Task: estimate the HSE06 hybrid DFT result for V5Co (space group #10).
Answer: volume per atom 12 Å3/atom

Q: What does OFR2 give for Nb3Ru (space group #225) (at 15 GPa)?
A: The volume per atom is 15 Å3/atom.